Computed values

## orthorhombic MgHf3Pt2 (Pmc21, No. 26)
PBEsol results
formation energy: -0.76 eV per atom

## D024 TiPd3, hafnium substitutional on titanium (Hf_Ti) (site 1 of 2), 1 in every 12 substituted
r²SCAN results
density of states within about 0.4 eV of the Fermi level: 0.446 states/eV per atom